DFT results

Calculations on MgHgTe<sub>2</sub> (space group R3m) with r2SCAN yield a D<sub>calc</sub> of 5.76 g/cm³, an energy above the convex hull of competing phases of 11 meV/atom and an atomisation energy per atom of 2.30 eV/atom.

Calculations on CsCl<sub>2</sub>F (space group P4/mmm) with r2SCAN+rVV10 yield a D<sub>calc</sub> of 3.13 g/cm³.

With r2SCAN, we obtain for UZrC<sub>2</sub> (space group R-3m) a D<sub>calc</sub> of 10.25 g/cm³, an energy above the convex hull of competing phases of 10 meV/atom, an atomisation energy per atom of 7.23 eV/atom and a DOS at E<sub>F</sub> of 0.55 per eV per atom.

With r2SCAN, we obtain for BaSm<sub>2</sub>FeTe<sub>5</sub> (space group I4/mcm) a D<sub>calc</sub> of 6.55 g/cm³ and an energy above the convex hull of competing phases of 110 meV/atom.

With r2SCAN, we obtain for YB<sub>12</sub> (space group Fm-3m) a D<sub>calc</sub> of 3.46 g/cm³, an atomisation energy per atom of 6.30 eV/atom and a DOS at E<sub>F</sub> of 0.074 per eV per atom. When it is measured, the density is 3.43 g/cm³ (UB12 type, X-ray density).

With r2SCAN+rVV10, we obtain for VNi<sub>12</sub>Ge<sub>3</sub> (space group P4/mmm) a D<sub>calc</sub> of 9.29 g/cm³, an energy above the convex hull of competing phases of 1 meV/atom, an atomisation energy per atom of 5.01 eV/atom and a DOS at E<sub>F</sub> of 0.29 per eV per atom.

With r2SCAN, we obtain for NaMg<sub>31</sub>Ge<sub>16</sub> (space group I-43m) a D<sub>calc</sub> of 3.10 g/cm³, an energy above the convex hull of competing phases of 8 meV/atom, an atomisation energy per atom of 2.76 eV/atom and a DOS at E<sub>F</sub> of 0.17 per eV per atom.

With r2SCAN+rVV10, we obtain for Hg4CdS5 (space group I-4m2) a D<sub>calc</sub> of 7.00 g/cm³, an energy above the convex hull of competing phases of 36 meV/atom and an atomisation energy per atom of 2.28 eV/atom.

Calculations on RuNbO<sub>4</sub> (space group I4<sub>1</sub>md) with r2SCAN+rVV10 yield a D<sub>calc</sub> of 6.43 g/cm³, an energy above the convex hull of competing phases of 16 meV/atom, an atomisation energy per atom of 6.30 eV/atom and a DOS at E<sub>F</sub> of 0.11 per eV per atom.

With r2SCAN, we obtain for Ni<sub>8</sub>Ge<sub>16</sub>B (space group P1) (treated as non-magnetic) a D<sub>calc</sub> of 7.35 g/cm³, an atomisation energy per atom of 4.22 eV/atom and a DOS at E<sub>F</sub> of 0.311 per eV per atom.

Calculations on V<sub>2</sub>B<sub>3</sub> (space group Cmcm) with r2SCAN+rVV10 yield a D<sub>calc</sub> of 5.44 g/cm³, an energy above the convex hull of competing phases of 2 meV/atom, an atomisation energy per atom of 6.62 eV/atom and a DOS at E<sub>F</sub> of 0.38 per eV per atom.

With r2SCAN+rVV10, we obtain for CdC<sub>2</sub>O<sub>2</sub>N<sub>2</sub>H<sub>6</sub>I<sub>2</sub> (space group P-1) a D<sub>calc</sub> of 3.37 g/cm³, an energy above the convex hull of competing phases of 87 meV/atom and an atomisation energy per atom of 3.86 eV/atom.

With r2SCAN+U, we obtain for schafarzikite-type CoSb<sub>2</sub>O<sub>4</sub> a D<sub>calc</sub> of 5.60 g/cm³ and an energy above the convex hull of competing phases of -26 meV/atom.

Calculations on YIrGe<sub>2</sub> (space group Immm) with r2SCAN yield a D<sub>calc</sub> of 9.34 g/cm³, an energy above the convex hull of competing phases of -29 meV/atom, an atomisation energy per atom of 5.63 eV/atom and a DOS at E<sub>F</sub> of 0.29 per eV per atom.

With r2SCAN, we obtain for La6UO12 (space group R-3) a D<sub>calc</sub> of 6.62 g/cm³, an energy above the convex hull of competing phases of -54 meV/atom and an atomisation energy per atom of 7.06 eV/atom.

Calculations on ScGeO (space group P4/nmm) with r2SCAN yield a D<sub>calc</sub> of 4.74 g/cm³, an energy above the convex hull of competing phases of 126 meV/atom, an atomisation energy per atom of 5.80 eV/atom and a DOS at E<sub>F</sub> of 0.19 per eV per atom.

With r2SCAN+rVV10, we obtain for CsGaBi (space group P4/nmm) a D<sub>calc</sub> of 6.06 g/cm³, an energy above the convex hull of competing phases of 48 meV/atom, an atomisation energy per atom of 2.48 eV/atom and a DOS at E<sub>F</sub> of 0.29 per eV per atom.

With r2SCAN, we obtain for BaCaNb<sub>4</sub>N<sub>8</sub> (space group P-31m) a D<sub>calc</sub> of 4.88 g/cm³, an energy above the convex hull of competing phases of -9 meV/atom and an atomisation energy per atom of 6.10 eV/atom.

Calculations on RbBiS<sub>2</sub> (space group R-3m) with r2SCAN+rVV10 yield a D<sub>calc</sub> of 5.25 g/cm³, an energy above the convex hull of competing phases of -54 meV/atom and an atomisation energy per atom of 3.32 eV/atom.

With r2SCAN, we obtain for Ti<sub>15</sub>VSi<sub>16</sub> (space group Cm) a D<sub>calc</sub> of 4.32 g/cm³, an energy above the convex hull of competing phases of 16 meV/atom, an atomisation energy per atom of 5.44 eV/atom and a DOS at E<sub>F</sub> of 0.30 per eV per atom.

With r2SCAN, we obtain for minrecordite CaZn(CO<sub>3</sub>)<sub>2</sub> a D<sub>calc</sub> of 3.50 g/cm³, an energy above the convex hull of competing phases of 0 meV/atom and an atomisation energy per atom of 5.56 eV/atom. Experiment gives it a density of 3.45 g/cm³ (minrecordite, given as specific gravity).

Calculations on CaCdGa (space group Pnma) with r2SCAN+rVV10 yield a D<sub>calc</sub> of 5.34 g/cm³, an energy above the convex hull of competing phases of 20 meV/atom, an atomisation energy per atom of 2.66 eV/atom and a DOS at E<sub>F</sub> of 0.38 per eV per atom.

With r2SCAN, we obtain for K<sub>2</sub>SnSe<sub>3</sub> (space group P2<sub>1</sub>/c) a D<sub>calc</sub> of 3.39 g/cm³, an energy above the convex hull of competing phases of -7 meV/atom and an atomisation energy per atom of 3.14 eV/atom. As measured, K2SnSe3 (triclinic, P-1) has a density of 3.53 g/cm³ (single crystal, calculated from X-ray cell).

With PBE0, we obtain for Mg<sub>8</sub>Sc<sub>15</sub>TiO<sub>32</sub> (space group R-3m) a D<sub>calc</sub> of 3.57 g/cm³ and an energy above the convex hull of competing phases of 36 meV/atom.

With r2SCAN, we obtain for CaAuGe (space group Pnma) a D<sub>calc</sub> of 8.16 g/cm³, an energy above the convex hull of competing phases of 35 meV/atom, an atomisation energy per atom of 3.88 eV/atom and a DOS at E<sub>F</sub> of 0.43 per eV per atom.

With r2SCAN+U, we obtain for CoZr<sub>2</sub>O<sub>5</sub> (space group Cmcm) a D<sub>calc</sub> of 4.91 g/cm³ and an energy above the convex hull of competing phases of 62 meV/atom.

With r2SCAN, we obtain for FeCoAl<sub>2</sub> (space group P4/mmm) a D<sub>calc</sub> of 5.97 g/cm³, an energy above the convex hull of competing phases of 44 meV/atom, an atomisation energy per atom of 4.49 eV/atom and a DOS at E<sub>F</sub> of 0.44 per eV per atom.

With r2SCAN+rVV10, we obtain for K5CuO2S (space group P4/mmm) a D<sub>calc</sub> of 2.30 g/cm³, an energy above the convex hull of competing phases of 4 meV/atom and an atomisation energy per atom of 3.18 eV/atom.

With r2SCAN, we obtain for Ba<sub>8</sub>TiW<sub>16</sub>O<sub>51</sub>(TeO<sub>3</sub>)<sub>7</sub> (space group Cm) a D<sub>calc</sub> of 6.59 g/cm³, an energy above the convex hull of competing phases of 7 meV/atom and an atomisation energy per atom of 5.90 eV/atom.

Calculations on Mn<sub>3</sub>Al<sub>9</sub>Si (space group P6<sub>3</sub>/mmc) with r2SCAN yield a D<sub>calc</sub> of 3.90 g/cm³, an energy above the convex hull of competing phases of -19 meV/atom, an atomisation energy per atom of 3.83 eV/atom and a DOS at E<sub>F</sub> of 0.38 per eV per atom.

Calculations on La6CoIn2 (space group C2/m) with r2SCAN yield a D<sub>calc</sub> of 6.51 g/cm³, an energy above the convex hull of competing phases of 15 meV/atom, an atomisation energy per atom of 4.04 eV/atom and a DOS at E<sub>F</sub> of 0.92 per eV per atom.

Calculations on Th<sub>4</sub>SiS<sub>3</sub> (space group I4/mmm) with r2SCAN+rVV10 yield a D<sub>calc</sub> of 8.98 g/cm³, an energy above the convex hull of competing phases of -1 meV/atom, an atomisation energy per atom of 6.70 eV/atom and a DOS at E<sub>F</sub> of 0.64 per eV per atom.